Computed values

HNMe2 adsorbed on α-quartz SiO2(0001) with 9.7 F per nm², non-dissociative adsorption, θ = 0.70 nm⁻² by rev-vdW-DF2//r²SCAN+rVV10 (remark: not checked against measurements) -> adsorption energy E_ads (negative = exothermic) -0.82 eV
TaCl5 on clean GaN(10-10), non-dissociative adsorption, θ = 1.01 nm⁻² by HSE06-D3//r²SCAN+rVV10 (remark: not checked against measurements; partly dissociated, with a bond stretched by over 18%) -> adsorption energy E_ads (negative = exothermic) -4.79 eV
I* on Ir(111) with 13.6 pre-adsorbed F* per nm², 1.03 nm² surface supercell by rev-vdW-DF2 (remark: this method missed its lab check on clean surfaces) -> E_ads (negative if bound) -2.82 eV, ΔE_ads relative to the clean surface (positive = weaker adsorption) 0.31 eV
GaMe3 adsorbed on bare zinc-blende ZnS(110), non-dissociative adsorption, θ = 0.82 nm⁻² by RPBE-D3//r²SCAN+rVV10 (remark: the same calculation in r2SCAN+rVV10 missed its lab check) -> adsorption energy E_ads (negative = exothermic) -0.89 eV
dicobalt hexacarbonyl tert-butylacetylene (CCTBA) on bare palladium (111), non-dissociative adsorption, θ = 0.61 nm⁻² by r²SCAN+rVV10 (remark: this method missed its lab check; partly dissociated, with a bond stretched by over 18%) -> adsorption energy E_ads (negative = exothermic) -5.50 eV
SiBr2Cl2 adsorbed on Si-terminated ZrSi2(021) (axes c < a < b) by optB88-vdW//rev-vdW-DF2 (remark: the same calculation in rev-vdW-DF2 missed its lab check) -> E_ads (negative if bound) -0.56 eV, ΔEf [HCl(g)/SiH4(g)/HBr(g)/H2(g) reference] -3.73 eV
atomic F adsorbed on Al-terminated Al3Ta(110) precovered with 8.6 F per nm², 1.4 nm² cell by RPBE//rev-vdW-DF2 (remark: the same calculation in rev-vdW-DF2 missed its lab check on clean surfaces; the surface itself rearranges) -> E_ads (negative if bound) -5.12 eV, ΔE_ads relative to the clean surface (positive = weaker adsorption) 0.00 eV
(CH3)3CNH2 on EtCp-precovered Mo(110) (2.3 EtCp/nm²), 1.75 nm² surface supercell by rev-vdW-DF2 (remark: this method missed its lab check on clean surfaces) -> E_ads (negative if bound) -0.74 eV
octafluorocyclobutane adsorbed on fluorinated rutile SnO2(110), with 4.7 terminal F and 4.7 bridging F per nm², non-dissociative adsorption, θ = 0.78 nm⁻² by rev-vdW-DF2//r²SCAN+rVV10 (remark: not checked against measurements; depends on the slab's thickness) -> adsorption energy E_ads (negative = exothermic) -0.29 eV
Rh(MeCp)(chd) adsorbed on Rh(211) precovered with 7.3 CO per nm², 1.78 nm² cell, chd: 1,3-cyclohexadiene by RPBE//rev-vdW-DF2 (remark: the same calculation in rev-vdW-DF2 missed its lab check on clean surfaces) -> E_ads (negative if bound) 1.14 eV
Si2Cl6 adsorbed on bare Si0.5Ge0.5(100), with buckled dimers (p(2×2)), coverage 0.82 per nm², intact by RPBE-D3//r²SCAN+rVV10 (remark: the same calculation in r2SCAN+rVV10 missed its lab check; one random arrangement of the alloy; at best metastable, as a reacted form is lower in r2SCAN+rVV10) -> adsorption energy E_ads (negative = exothermic) -0.45 eV
aniline adsorbed on amorphous Ta2O5 with 4.7 OH per nm², non-dissociative adsorption, θ = 0.79 nm⁻² by RPBE-D3//r²SCAN+rVV10 (remark: not checked against measurements; one small patch, and a learned potential made the glass; the surface is metastable, as it has a lower form) -> adsorption energy E_ads (negative = exothermic) -1.25 eV
Hf(NMe2)4 adsorbed on hydroxylated MgO(111), with 13.1 bridging OH per nm², coverage 1.09 per nm², intact by rev-vdW-DF2//r²SCAN+rVV10 (remark: not checked against measurements) -> adsorption energy E_ads (negative = exothermic) -0.82 eV
MoOCl4 adsorbed on the silicon-terminated (112) face of tetragonal MoSi2 already covered with 5.6 iodine atoms per square nanometer, 1.24 nm² surface supercell by RPBE//rev-vdW-DF2 (remark: the same calculation in rev-vdW-DF2 missed its lab check on clean surfaces; the surface itself rearranges; the layer rearranges into a higher form than its reference, and a lower one may exist; the search may have missed a lower arrangement of the layer) -> E_ads (negative if bound) 0.75 eV
SiH(NMe2)3 adsorbed on 4H-SiC(0001), with one H on each top Si atom, coverage 1.02 per nm², intact by ωB97M-V//r²SCAN+rVV10 (remark: not checked against measurements) -> adsorption energy E_ads (negative = exothermic) -0.60 eV
HBr adsorption on TiN(111) carrying a complete F overlayer in the positions of the next N plane, non-dissociative adsorption, θ = 1.08 nm⁻² by r²SCAN+rVV10 (remark: not checked against measurements; an idealized termination) -> adsorption energy E_ads (negative = exothermic) -0.16 eV
adsorbed O2 on rutile GeO2(110) after fluorination to 5.6 terminal plus 5.6 bridging F per nm², non-dissociative adsorption, θ = 0.93 nm⁻² by RPBE-D3//r²SCAN+rVV10 (remark: not checked against measurements; depends on the slab's thickness) -> adsorption energy E_ads (negative = exothermic) -0.08 eV
C2H4 adsorbed on Al/Rh-terminated RhAl(110) precovered with 11.9 Al per nm², 1.01 nm² cell by r²SCAN+rVV10//rev-vdW-DF2 (remark: the same calculation in rev-vdW-DF2 missed its lab check on clean surfaces) -> E_ads (negative if bound) -1.18 eV, ΔE_ads relative to the clean surface (positive = weaker adsorption) 0.09 eV
BCl3 adsorbate on a bare m-WO3(001) slab, non-dissociative adsorption, θ = 0.92 nm⁻² by HSE06-D3//r²SCAN+rVV10 (remark: not checked against measurements) -> adsorption energy E_ads (negative = exothermic) -0.90 eV
Al(N(CH3)2)3 adsorbed on Al/Ni-terminated NiAl(110) precovered with 3.0 (EtCp) per nm², 1.64 nm² surface supercell by optB88-vdW//rev-vdW-DF2 (remark: the same calculation in rev-vdW-DF2 missed its lab check on clean surfaces; it may split as it lands) -> E_ads (negative if bound) -1.25 eV
CH3 adsorbed on Ni-terminated δ-Ni2Si(100) (axes b < a < c) precovered with 22.9 Ni per nm², 1.05 nm² surface supercell by r²SCAN+rVV10//rev-vdW-DF2 (remark: the same calculation in rev-vdW-DF2 missed its lab check on clean surfaces; may include the slab's own magnetism) -> E_ads (negative if bound) -2.23 eV, ΔE_ads relative to the clean surface (positive = weaker adsorption) -0.08 eV
aniline adsorbed on hydroxylated monoclinic ZrO2(-111), with 2.3 terminal OH, 2.3 bridging OH and 2.3 H2O per nm², coverage 0.75 per nm², intact by ωB97M-V//r²SCAN+rVV10 (remark: not checked against measurements) -> adsorption energy E_ads (negative = exothermic) -1.39 eV
atomic F on F-precovered Ru(0001) (11.8 F/nm²), 1.02 nm² surface supercell by optB88-vdW//rev-vdW-DF2 (remark: the same calculation in rev-vdW-DF2 missed its lab check on clean surfaces) -> E_ads (negative if bound) -3.30 eV, ΔE_ads relative to the clean surface (positive = weaker adsorption) 0.95 eV
GaMe3 adsorbed on bare β-Si3N4(10-10), coverage 0.76 per nm², intact by rev-vdW-DF2//r²SCAN+rVV10 (remark: not checked against measurements; partly dissociated, with a bond stretched by over 18%; at best metastable, as a reacted form is lower in r2SCAN+rVV10) -> adsorption energy E_ads (negative = exothermic) -1.41 eV